Calculated properties

| Compound | Space group | Case | Method | Remark | Result |
|---|---|---|---|---|---|
| InAlPAs | Cc | (010) surface, 12.2 Å film | RPBE | doubtful: it includes the strain energy of another functional's geometry | surface energy 0.52 J/m2 |
| rhombohedral TiTaCN | R3m | V_Ta^{×} defect, 28-site supercell | PBE | - | density of states within about 0.4 eV of the Fermi level 0.283 states/eV per atom |
| trigonal PtCuAl3 | P-3m1 | Zn_Al defect (next to 6 Al, 1 Cu and 4 Pt), 1 out of 18 | PBE | - | substitution energy 0.40 eV |
| orthorhombic NbPt2Si3 | Pmc21 | Ti_Nb defect, 1 out of 4 | r2SCAN | - | density of states within about 0.4 eV of the Fermi level 0.329 states/eV per atom |
| rhombohedral MgGeBr6 | R3 | ultrathin sheet, 2 ML | LDA | doubtful | electron affinity 5.90 eV |
| trigonal AuCuSn2 | P-3m1 | - | PBEsol | - | density of states within about 0.2 eV of the Fermi level 0.321 states/eV per atom; mean Fermi velocity 11.32 10⁵ m/s |
| LiCrSSe | R3m | (11-20) surface, 5.4 Å film | AM05 | - | largest spin moment on one atom 2.804 μB |
| ThNi2 | Fd-3m | - | PBEsol | - | density of states within about 0.4 eV of the Fermi level 0.999 states/eV per atom |